DFT results

| Crystal | Method | Remark | Transition-state energy relative to the adsorbed reactant [eV] | Apparent activation energy relative to the gas-phase reactant [eV] |
|---|---|---|---|---|
| elementary step *HBr → *Br + *H on Mo(110) | optB88-vdW//rev-vdW-DF2 | the same calculation in rev-vdW-DF2 missed its lab check; the saddle is mainly another motion than the bond's breaking | 0.06 | -0.45 |